First-principles data

At the r2SCAN+rVV10 level, BaCu₂O₂ (001) [I4₁/amd] grown on InGaAs₂ (001) [P4̄m2] [zincblende (100)] shows a work of separation per unit area of 1.55 J/m^2, a shortest film–substrate distance of 2.19 Å and an interface dipole of -1.59 eV.

According to r2SCAN with HSE06 band edges, a film of Sr on InP (110) (remark: this method failed a lab check: a barrier's change between two contacts on one III–V crystal; this method failed a lab check: a barrier's change between two nitrides or other such compounds on Si or Ge) has an n-type Schottky barrier of 0.149 eV and a p-type Schottky barrier of 1.19 eV.

At the r2SCAN+rVV10 level, R-3m SrZrN2(10-14) on F-43m InP(110) shows a work of separation per unit area of 0.716 J/m^2, a shortest film–substrate distance of 2.20 Å and an interface dipole of -1.64 eV.

According to r2SCAN+rVV10 with HSE06 band edges, a MgAu (111) [Pm3̄m] contact on BaTe₃ (101) [P4̄2₁m] (remark: this method failed a lab check: a barrier's change between two metals on one substrate) has an n-type Schottky barrier of 0.858 eV and a p-type Schottky barrier of 0.525 eV.

According to r2SCAN+rVV10, R-3m RbNdSe2(10-14) on R-3m RbTbSe2(10-14) has a work of separation per unit area of 0.917 J/m^2, a shortest film–substrate distance of 2.91 Å and an interface dipole of -0.132 eV.

At the r2SCAN meta-GGA level, Y₃Ru in contact with HfO₂ (remark: a learned potential made the glass; this method failed a lab check: effective work function on HfO₂) shows an effective work function (EWF) of 3.26 eV.

According to r2SCAN+rVV10, InGaP₂ (100) [P4̄m2] [zincblende (110)] grown on CuGaS₂ (101) [I4̄2d] has a work of separation per unit area of 0.952 J/m^2, a shortest film–substrate distance of 2.18 Å and an interface dipole of -0.164 eV.

At the r2SCAN+rVV10 with HSE06 band edges level, I-42d SiO2(001) on P-4m2 InGaSb2(100) [zincblende (110)] shows a valence band offset ΔEv (positive if lower in the substrate) of -4.51 eV and a conduction band offset ΔEc (positive if lower in the substrate) of 3.20 eV.

According to r2SCAN+rVV10 with HSE06 band edges, Sr₃V₂O₈ (0001) [R3̄m] on AlGaAs₂ (100) [P4̄m2] [zincblende (110)] has a valence band offset ΔEv (positive if lower in the substrate) of -2.94 eV and a conduction band offset ΔEc (positive if lower in the substrate) of 0.544 eV.

At the r2SCAN+rVV10 level, YAlO₃ (001) [Pnma] grown on MnTiO₃ (101̄4) [R3̄], coincidence cell 2 shows a work of separation per unit area of 2.38 J/m^2, a shortest film–substrate distance of 1.91 Å and an interface dipole of -0.404 eV.

According to r2SCAN+rVV10, Pd₂B (110) [Pnnm] grown on FeAs₂ (001) [Pnnm], coincidence cell 3 (remark: this method failed a lab check: work of separation) has a work of separation per unit area of 2.20 J/m^2.

At the r2SCAN+rVV10 level, GeAsSe (001) [Pnna] grown on ZrGeO₄ (001) [I4₁/a] shows a work of separation per unit area of 0.422 J/m^2, a shortest film–substrate distance of 3.12 Å and an interface dipole of -0.553 eV.

According to r2SCAN+rVV10 with HSE06 band edges, a NbP (101) [I4₁md] contact on ThSiO₄ (110) [I4₁/amd] (remark: this method failed a lab check: a barrier's change between two metals on one substrate) has an n-type Schottky barrier of 2.14 eV and a p-type Schottky barrier of 4.66 eV.

At the r2SCAN+rVV10 with HSE06 band edges level, Cu₂ZnSiTe₄ (110) [I4̄2m] on NaScO₂ (101̄1) [R3̄m] shows a valence band offset ΔEv (positive if lower in the substrate) of 2.30 eV and a conduction band offset ΔEc (positive if lower in the substrate) of -2.61 eV.

At the r2SCAN+rVV10 with HSE06 band edges level, AgI (110) [F4̄3m] on Si (110) [Fd3̄m], coincidence cell 3 shows a valence band offset ΔEv (positive if lower in the substrate) of -0.688 eV and a conduction band offset ΔEc (positive if lower in the substrate) of 0.473 eV.

According to r2SCAN meta-GGA, scandium molybdenum nitride (Sc₅MoN₆) (space group C2/m, no. 12) has a formation energy per atom of -1.90 eV atom⁻¹.

According to r2SCAN meta-GGA, Ru₃Mo in contact with Al₂O₃ (remark: a learned potential made the glass; this method failed a lab check: effective work function on HfO₂) has an effective work function (EWF) of 4.45 eV.

At the HSE06 + spin-orbit coupling level, GaAs/In0.0625Al0.3125Ga0.625As on GaAs(001) shows a conduction band offset ΔEc (positive if lower in the first layer) of 0.188 eV, a valence band offset ΔEv (positive if lower in the second layer) of 0.154 eV, a calculated band gap Eg of the first layer of 1.30 eV and a calculated band gap Eg of the second layer of 1.65 eV.

According to r2SCAN+rVV10 with HSE06 band edges, CuGaS₂ (103) [I4̄2d] on NaH (100) [Fm3̄m] has a valence band offset ΔEv (positive if lower in the substrate) of 0.845 eV and a conduction band offset ΔEc (positive if lower in the substrate) of -1.87 eV.

At the r2SCAN+rVV10 level, Al (100) [Fm3̄m] grown on Ba₂SnO₄ (001) [I4/mmm], coincidence cell 2 shows a shortest film–substrate distance of 1.88 Å and an interface dipole of 4.04 eV.

At the r2SCAN+rVV10 level, I-42d CuAlTe2(001) on Ima2 Ba2In2O5(100) shows a shortest film–substrate distance of 1.71 Å.

At the r2SCAN+rVV10 level, Pd (110) [Fm3̄m] grown on ZrTe₅ (010) [Cmcm] shows a work of separation per unit area of 1.94 J/m^2, a shortest film–substrate distance of 2.55 Å and a work function of the film minus that of the substrate of 0.261 eV.

At the HSE06 + spin-orbit coupling level, the Hg₀.₁₈₇₅Mg₀.₈₁₂₅Te/Hg₀.₃₇₅Cd₀.₆₂₅Te heterojunction on Hg₀.₃₇₅Cd₀.₆₂₅Te(001) shows a conduction band offset ΔEc (positive if lower in the first layer) of -0.819 eV, a valence band offset ΔEv (positive if lower in the second layer) of -0.584 eV, a calculated band gap Eg of the first layer of 2.01 eV and a calculated band gap Eg of the second layer of 0.604 eV.

According to r2SCAN+rVV10, VN (100) [Fm3̄m] grown on Co₂FeAl (100) [Fm3̄m] has a work of separation per unit area of 4.92 J/m^2, a shortest film–substrate distance of 1.91 Å and a work function of the film minus that of the substrate of -0.353 eV.

At the a dielectric-dependent hybrid + spin-orbit coupling level, the β-In₀.₂₅Ga₁.₇₅O₃/β-Ga₂O₃ heterojunction on β-Ga₂O₃(001) shows a conduction band offset ΔEc (positive if lower in the first layer) of 0.168 eV, a calculated band gap Eg of the first layer of 4.86 eV and a calculated band gap Eg of the second layer of 5.04 eV.

At the r2SCAN+rVV10 with HSE06 band edges level, Ba₄Sb₂O (001) [I4/mmm] on Na₂PtO₂ (011) [Immm] shows a valence band offset ΔEv (positive if lower in the substrate) of 1.66 eV and a conduction band offset ΔEc (positive if lower in the substrate) of -0.572 eV.

According to r2SCAN+rVV10, P42/mnm CoGa3(001) on Fm-3m TiC(100) has a work of separation per unit area of 2.41 J/m^2, a shortest film–substrate distance of 2.01 Å and a work function of the film minus that of the substrate of 0.0989 eV.

At the r2SCAN+rVV10 level, Ru₅Si₃ (100) [Pbam] grown on Na₂Se (111) [Fm3̄m] shows a shortest film–substrate distance of 2.56 Å and an interface dipole of 2.26 eV.

According to r2SCAN+rVV10 with HSE06 band edges, Ga(010) on YVO4(100) (zircon structure) has an n-type Schottky barrier of 0.335 eV.

At the r2SCAN+rVV10 level, W (100) [Im3̄m] grown on ZrS (001) [P4/nmm] shows a work of separation per unit area of 2.95 J/m^2, a shortest film–substrate distance of 2.33 Å and a work function of the film minus that of the substrate of 0.800 eV.

At the r2SCAN+rVV10 with HSE06 band edges level, a CoAl (110) [Pm3̄m] contact on GaS (0001) [P6₃/mmc] (remark: this method failed a lab check: a barrier's change between two metals on one substrate) shows an n-type Schottky barrier of 0.724 eV and a p-type Schottky barrier of 1.55 eV.

According to HSE06 + spin-orbit coupling, Hg0.3125Zn0.6875Se/ZnS0.375Te0.625 on Zn0.625Cd0.375Se(001) has a conduction band offset ΔEc (positive if lower in the first layer) of 0.994 eV, a valence band offset ΔEv (positive if lower in the second layer) of -0.368 eV, a calculated band gap Eg of the first layer of 1.28 eV and a calculated band gap Eg of the second layer of 1.90 eV.